Simulation summary

MnFe3In3GaO12 (space group P6_3/mmc, No. 194) | r2SCAN+U (remark: the magnetic order is undecided) | net moment 0.00 μB/atom